Calculated properties

Q: What does PET-OMat-S+D3(BJ) (machine-learned potential) give for Ag1 B1 S2 (#15)?
A: The lowest zone-center optical phonon frequency (negative if imaginary) is 46.38 1/cm.

Task: estimate the r²SCAN result for KLuSe2 (P-3m1) (+2% biaxial strain in the (10-10) plane).
Answer: lowest zone-center optical phonon frequency (negative if imaginary) 72.67 1/cm, one-third of the trace of the high-frequency dielectric tensor 4.905 and polarization-averaged long-wavelength refractive index 2.215

Q: What does MACE-MPA-0 (machine-learned potential) give for ordered PbSnS₁.₅Se₀.₅ (#166)?
A: The lowest zone-center optical phonon frequency (negative if imaginary) is 13.29 1/cm.

Task: estimate the PBEsol result for Br1 H4 K5 (#71) (on the lattice of K5H4Cl).
Answer: lowest zone-center optical phonon frequency (negative if imaginary) -32.16 1/cm, one-third of the trace of the high-frequency dielectric tensor 2.820 and polarization-averaged long-wavelength refractive index 1.679

Task: estimate the PBEsol result for ordered Cd₀.₃₇₅Zn₀.₆₂₅O (#156).
Answer: lowest zone-center optical phonon frequency (negative if imaginary) 23.69 1/cm, average lattice thermal conductivity at room temperature 8.677 W/(m K), basal-plane (⊥ c) lattice thermal conductivity at room temperature 10.87 W/(m K), c-axis phonon thermal conductivity κph at room temperature 4.286 W/(m K) and average lattice thermal conductivity of the isotopically pure crystal at room temperature 9.082 W/(m K)

Task: estimate the r²SCAN result for In1 S3 Sc1 (#11) (on the lattice of ScInSe3).
Answer: lowest zone-center optical phonon frequency (negative if imaginary) 37.84 1/cm, one-third of the trace of the high-frequency dielectric tensor 5.095 and polarization-averaged long-wavelength refractive index 2.257

Task: estimate the PBEsol result for Ca1 In4 Sb2 (#166).
Answer: lowest zone-center optical phonon frequency (negative if imaginary) 28.78 1/cm

Task: estimate the PET-MAD-S 1.6 (machine-learned potential) result for HfZr4WN6 (P3m1).
Answer: lowest zone-center optical phonon frequency (negative if imaginary) 64.47 1/cm

Q: What does rVV10 give for O2 S1 (#4) (at 3 GPa)?
A: The lowest zone-center optical phonon frequency (negative if imaginary) is 80.44 1/cm.

Q: What does PBEsol give for Li3Lu2ScTe6 (P-31m)?
A: The lowest zone-center optical phonon frequency (negative if imaginary) is 64.56 1/cm.

Q: What does MACE-MPA-0 (machine-learned potential) give for Hf2 Ru1 Ti2 (#166) (on the lattice of Ti2Nb2Ru)?
A: The lowest zone-center optical phonon frequency (negative if imaginary) is 107.0 1/cm.

Task: estimate the r²SCAN result for Ag1 Cd1 Y2 (#123) (-2.4% biaxial strain in the (001) plane).
Answer: lowest zone-center optical phonon frequency (negative if imaginary) 86.36 1/cm

Q: What does MACE-MPA-0 (machine-learned potential) give for Ag1 Au4 Ni1 (#123) (+3% shear strain between [100] and [001])?
A: The lowest zone-center optical phonon frequency (negative if imaginary) is 40.70 1/cm.

Task: estimate the r²SCAN result for Ag2 Al1 (#12).
Answer: lowest zone-center optical phonon frequency (negative if imaginary) 61.99 1/cm

Q: What does PET-MAD-S 1.6 (machine-learned potential) give for Rh2 Ta1 W3 (#42)?
A: The lowest zone-center optical phonon frequency (negative if imaginary) is 87.58 1/cm.

Q: What does HSEsol give for Co1 Mn2 Sn3 (#65)?
A: The lowest zone-center optical phonon frequency (negative if imaginary) is 62.00 1/cm.